methylated a-SiO2 (SiOCH model) with 2.8 Si-CH3 and 1.4 OH per nm², tricarbonyl(1,3-cyclohexadiene)ruthenium adsorbed, simulation cell cross-section 1.45 nm² by r2SCAN+rVV10 (remark: one patch of a glass that a learned potential made; the slab may have a lower form) => d_min(O_molecule–H_surface) 2.04 Å, net Bader charge of the adsorbed molecule 0.01 e
O interstitial defect in amorphous InGaZnO4, site of a peroxide dumbbell at defect charge 0, one O lying 1.91 Å from Ga and 2.13 Å from In, its partner 2.19 and 2.33 Å from two In atoms by r²SCAN (remark: a learned potential made the glass; not checked against measurements, and a related check on crystals missed; a single hole may be bound too weakly; one site in one model) => trap depth E_c − E_t (-/0) 0.75 eV, trap level E_t − E_v (-/0) 0.70 eV
amorphous Al2O3 with 7.2 OH per nm², N atom (bonded to 2 C and Si; one of 2 alike) of intact adsorbed SiH(NMe2)3, coverage 0.90 per nm² by r2SCAN ΔSCF on r2SCAN+rVV10 geometries (remark: not checked against measurements; one small patch, and a learned potential made the glass; the surface is metastable, as it has a lower form) => N 1s BE shift relative to N coordinated to 2 C and one Si in tris(dimethylamino)silane (TDMAS) vapor 0.66 eV, initial-state N 1s CLS (ref.: N bonded to 2 C and Si in gas-phase TDMAS, SiH(NMe2)3) 1.40 eV, final-state (screening) part of the N 1s shift (relative to N bonded to 2 C and Si in gaseous SiH(NMe2)3) -0.74 eV
one Cl atom replacing one O atom in amorphous In-Ga oxide (In:Ga atomic ratio 1:5), O site originally coordinated by three Ga at 1.84, 1.84 and 1.92 Å, Fermi level at the CBM, relative to ½Cl2 and ½O2 by HISS (remark: a learned potential made the glass; not checked against measurements; one site in one model; includes a lasting rearrangement of the glass) => formation energy in charge state +1 3.47 eV, formation energy in charge state -1 2.76 eV
pseudomorphic Ti film on Au(111) by r2SCAN+rVV10 (remark: this method missed its lab check on wetting) => formation energy per atom of monolayer 1 relative to the unstrained bulk metal (negative = wetting) 0.26 eV, layer 2 addition energy per atom, relative to the equilibrium bulk metal -0.29 eV, layer 3 addition energy per atom, relative to the equilibrium bulk metal 0.13 eV, surface energy change Δγ at 1 ML, with the film metal referenced to its bulk 0.58 J/m^2, average energy per atom to desorb the whole first monolayer as free atoms 4.61 eV, first-monolayer subsurface energy relative to the surface overlayer, per atom (negative if burial is favoured) -0.90 eV
amorphous Ga2O3, Ga atom (bonded to 6 O; 3.57 Å from the defect) at interstitial H (charge -1; as H on metal; nearest metals Ga at 1.6 Å, Ga at 2.0 Å, Ga at 2.7 Å, Ga at 2.8 Å and Ga at 3.2 Å) by HSE06 on r2SCAN geometries (remark: such values missed their lab check; a learned potential made the glass; usually not the lowest form at this charge) => ⁷¹Ga quadrupolar coupling constant C_Q -13.9 MHz
Ga dangling bond back-bonded to three N atoms near the Al2O3/Al0.25Ga0.75N(0001) interface, 0.9 Å into the Al0.25Ga0.75N from interface 1, the Ga face, (0001), of Al0.25Ga0.75N against Al2O3, total charge 0, reaction: Ga-H + HF → Ga-F + H2 by r2SCAN+rVV10 (remark: one path at one site in one model; an end point may not be fully relaxed; not checked against measurements) => ΔE_IS relative to a lone neutral passivated DB and HF gas 0.21 eV, TS energy vs. isolated neutral passivated site + HF(g) 0.46 eV, reaction energy at infinite separation of reactants and products -1.12 eV
monoclinic HfO2, Ta(Hf)-N(O) complex, charge 0, at a 4-fold site of O, C1 symmetry, atom: the defect's N, with 1 Ta, 3 Hf and 4 O as neighbours by r²SCAN => Einstein wavenumber ν̃_E in the stiffest direction with the remaining atoms held fixed 716 cm⁻¹, Einstein wavenumber along the intermediate principal axis (all other atoms fixed) 557 cm⁻¹, Einstein wavenumber along the softest principal axis (all other atoms fixed) 508 cm⁻¹